When RhIrPt (space group P3m1) is calculated with r2SCAN, the minimum Rh–Ir interatomic distance is 2.65 angstrom and the shortest Pt–Pt distance is 2.73 angstrom.
We ran r²SCAN+rVV10 on Po1 Se3 Sn4 (space group Pm) and found that its avg. Bader vol. (Sn) is 25.7 Å³, its avg. Bader vol. (Po) is 37.2 Å³ and its avg. Bader vol. (Se) is 31.4 Å³.
We ran r2SCAN on Au1 Ba1 In1 Pd1 (space group R3m) and found that its number of electrons in occupied 5p states per Ba atom is 6.0, its Ba 5p-band center vs. E_F (occupied states) is -14.00 eV, its number of electrons in occupied 4d states per Pd atom is 9.5, its Pd 4d-band center vs. E_F (occupied states) is -2.79 eV, its number of electrons in occupied 5d states per Au atom is 9.7 and its Au 5d-band center vs. E_F (occupied states) is -4.82 eV.
We ran r2SCAN on B2 Ni7 Sr3 (space group R3̄m) and found that its incompressibility is 96 GPa.
We ran r²SCAN+rVV10 on BaSrCuSi (space group R3m) and found that its principal EFG component V_zz at the Ba site is -11.4 ×10²¹ V/m², its EFG asymmetry (Ba) is 0.00, its magnitude of e²qQ/h at the Ba site is 65.0 MHz, its highest nuclear quadrupole resonance frequency of barium is 32.5 MHz, its principal EFG component V_zz at the Sr site is -1.84 ×10²¹ V/m² and its EFG asymmetry (Sr) is 0.00.
When Ga1 Mg1 Zr2 (space group P4/mmm) is calculated with r2SCAN, the mean interband ε″ (800–2500 nm) is 31.
When Ni10 P3 Sn5 (space group P1̄) is calculated with r2SCAN, the minimum Ni–P interatomic distance is 2.18 angstrom and the minimum Ni–Sn interatomic distance is 2.52 angstrom.
When ThP4O12 (space group P-1) is calculated with r2SCAN, the incompressibility is 50 GPa.
When O12 Sb4 V1 (space group P1) is calculated with r²SCAN+U, the number of electrons in occupied 3d states per V atom is 2.9, the centre of gravity of the occupied V 3d states with respect to the top of the valence band is -3.14 eV, the number of electrons in occupied 5s states per Sb atom is 0.7, the centre of gravity of the occupied Sb 5s states with respect to the top of the valence band is -8.76 eV, the number of electrons in occupied 5p states per Sb atom is 1.1 and the centre of gravity of the occupied Sb 5p states with respect to the top of the valence band is -5.41 eV.
When B1 Cl4 Fr1 (space group Pmn2₁) is calculated with r²SCAN+rVV10, the n-type DOS effective mass is 0.45 m₀, the effective density of states in the conduction band at 300 K is 7.6e+18 cm^-3, the splitting between the lowest and second-lowest conduction bands is 0.69 eV, the hole effective mass is 4.9 m₀, the m*_DOS,h is 6.8 m₀ and the valence-band effective DOS at 300 K is 4.5e+20 cm^-3.
When Lu2 Po1 S2 (space group Immm) is calculated with r²SCAN shifted to the HSE06 gap with spin–orbit coupling, the calculated absorption threshold measured from the band-gap energy is 0.52 eV, the direct optical absorption onset E_onset at 10 μm⁻¹ is 2.33 eV, the absorption coefficient at 589 nm from direct transitions is 0.00 per μm and the ideal solar cell efficiency for a 0.5 μm thick absorber with direct absorption only is 13.4 %.
We ran r²SCAN+U shifted to the HSE06 gap on O6 Sc1 Sr2 U1 (space group P2₁/c) and found that its direct optical absorption onset E_onset at 1 μm⁻¹ is 5.54 eV, its calculated absorption threshold measured from the band-gap energy is 1.64 eV, its direct optical absorption onset E_onset at 10 μm⁻¹ is 5.68 eV, its absorption coefficient at 589 nm from direct transitions is 0.00 per μm and its ideal solar cell efficiency for a 0.5 μm thick absorber with direct absorption only is 0.0 %.
When Hf2Pd3Cu4 (space group C2/m) is calculated with r2SCAN, the imaginary dielectric function ε_2 (interband only) at 3 eV is 18 and the imaginary dielectric function ε_2 (interband only) at 5 eV is 9.8.
We ran r2SCAN on Rh2 Sb1 Y1 (space group P2₁/m) and found that its plasma energy ħω_p is 3.96 eV, its rms band velocity at the Fermi level is 5.09 ×10⁵ m/s, its λ × ρ_0 is 17.2 ×10⁻¹⁶ Ω m², its ω_p,min is 2.49 eV, its ω_p,max is 5.59 eV and its product of bulk resistivity and mean free path (ρ_0λ) along the optimal axis is 9.36 ×10⁻¹⁶ Ω m².
We ran r²SCAN+U on K₂Ni(H₂P₂O₇)₂·2H₂O (space group P1̄) and found that its number of electrons in occupied 3p states per P atom is 1.1, its centre of gravity of the occupied P 3p states with respect to the top of the valence band is -5.50 eV, its number of electrons in occupied 2p states per O atom is 5.0 and its centre of gravity of the occupied O 2p states with respect to the top of the valence band is -3.19 eV.
We ran r2SCAN on Al3 Au1 Ir2 Zr3 (space group P6̄2m) and found that its reflectance at 450 nm is 50 %, its reflectance at 550 nm is 56 %, its reflectance at 633 nm is 57 % and its reflectance at 650 nm is 57 %.
We ran r2SCAN on La1 Rh6 Y5 (space group Immm) and found that its avg. Bader vol. (La) is 20.0 Å³, its avg. Bader vol. (Y) is 14.7 Å³ and its avg. Bader vol. (Rh) is 25.3 Å³.
When SbO2F (space group Cc) is calculated with r2SCAN, the elastic constant C11 is 152 GPa, the elastic constant C12 is -10.5 GPa, the elastic constant C13 is 67.9 GPa, the elastic constant C22 is 136 GPa, the elastic constant C23 is 63.1 GPa and the elastic constant C33 is 199 GPa.
We ran r²SCAN+U shifted to the HSE06 gap on As2 Cr1 Cs1 O7 (space group P2₁/c) and found that its refractive index at 589 nm for light polarized at 28° to a is 1.77, its n_b(589 nm) is 1.78 and its principal index of refraction at λ = 589 nm with vibration direction 44° from c is 1.80.
We ran r²SCAN+rVV10 on C₁₂H₁₅NO₂ (space group P2₁) and found that its principal EFG component V_zz at the N site is -9.35 ×10²¹ V/m², its EFG asymmetry (N) is 0.13, its magnitude of e²qQ/h at the N site is 4.62 MHz and its highest nuclear quadrupole resonance frequency of nitrogen is 3.61 MHz.
We ran HSE06 on BiCuSnTe3 (space group P21/m) and found that its calculated bandgap is 0.00 eV.
When La3Pt5 (space group C2/m) is calculated with r2SCAN, the calculated E_gap with SO coupling is 0.00 eV.
When Ge4 Rh2 Ru1 (space group C2/m) is calculated with r2SCAN, the minimum Rh–Ge interatomic distance is 2.37 angstrom and the minimum Ru–Ge interatomic distance is 2.46 angstrom.
When KTl2TiCl6 (space group P-1) is calculated with r²SCAN+U+rVV10 shifted to the HSE06 gap, the calculated absorption threshold measured from the band-gap energy is 1.63 eV, the direct optical absorption onset E_onset at 10 μm⁻¹ is 4.42 eV, the absorption coefficient at 589 nm from direct transitions is 0.00 per μm and the ideal solar cell efficiency for a 0.5 μm thick absorber with direct absorption only is 1.2 %.